DFT results

With r2SCAN + T-matrix and Boltzmann transport, we obtain for interstitial H in 3C-SiC (space group F-43m) (charge +1, no free-carrier scattering) (remark: this method missed its lab check on dopants that give free carriers; the defect's scattering is probably a little low; rough, as an atom is too loosely held to be harmonic; its structure depends on the supercell's size) a defect concentration for a 10% reduction in lattice thermal conductivity at 300 K of 2.1e+18 cm^-3 and a defect concentration for a 50% reduction in lattice thermal conductivity at 300 K of 6.4e+19 cm^-3.
Calculations on Sb(B) in zinc-blende BP (q = +2, no scattering by free electrons or holes) with r2SCAN + T-matrix and Boltzmann transport (remark: this method missed its lab check on dopants that give free carriers) yield a defect concentration for a 10% reduction in lattice thermal conductivity at 300 K of 9.2e+17 cm^-3 and a defect concentration for a 50% reduction in lattice thermal conductivity at 300 K of 2.6e+19 cm^-3.
With PBEsol (partly with r2SCAN force constants) + T-matrix and Boltzmann transport, we obtain for Gd(In) in zinc-blende InP (zero net charge) (remark: the same calculation in r2SCAN missed its lab check) a defect concentration for a 10% reduction in lattice thermal conductivity at 300 K of 1.3e+18 cm^-3 and a defect concentration for a 50% reduction in lattice thermal conductivity at 300 K of 3.6e+19 cm^-3.
With HSE06 (partly with r2SCAN force constants) + T-matrix and Boltzmann transport, we obtain for a vanadium dopant on an aluminum site in alpha-Al₂O₃ (space group R3̄c, #167) (isotropic average, -1 charge state, 3 unpaired spins, electron-phonon scattering not included) (remark: the same calculation in r2SCAN missed its lab check on dopants that give free carriers; the defect's scattering is probably a little low; leaves out scattering by the defect's spin or reorientation) a defect concentration for a 10% reduction in lattice thermal conductivity at 300 K of 8.8e+19 cm^-3.